Computed values

With r2SCAN, we obtain for HfGa2Al8 (Immm) a Fermi-level DOS including spin-orbit effects of 0.37 per eV per atom.
Calculations on La<sub>2</sub>Pd<sub>5</sub>Sn<sub>3</sub> (Ibam, no. 72) with r2SCAN yield a Fermi-level DOS including spin-orbit effects of 0.68 per eV per atom.
With r2SCAN, we obtain for MgPt3In5 (C2/c) a Fermi-level DOS including spin-orbit effects of 0.43 per eV per atom.
Calculations on hcp metallic lead (P6<sub>3</sub>/mmc, no. 194) with r2SCAN yield a Fermi-level DOS including spin-orbit effects of 0.64 per eV per atom.
With r2SCAN, we obtain for La<sub>2</sub>Cu<sub>5</sub>Au<sub>5</sub> (Pmmm, no. 47) a Fermi-level DOS including spin-orbit effects of 0.48 per eV per atom.
With r2SCAN, we obtain for K3Na2TlF9 (P-3m1) a Fermi-level DOS including spin-orbit effects of 0.70 per eV per atom.
With r2SCAN, we obtain for Ba<sub>2</sub>MgAu<sub>3</sub>Sn<sub>4</sub> (P-4m2, no. 115) a Fermi-level DOS including spin-orbit effects of 0.36 per eV per atom.
Calculations on Ti<sub>4</sub>MnIr<sub>3</sub> (I4/mmm, no. 139) with r2SCAN yield a Fermi-level DOS including spin-orbit effects of 0.71 per eV per atom and a cohesive energy E<sub>c</sub> including the spin-orbit interaction of 5.90 eV atom⁻¹.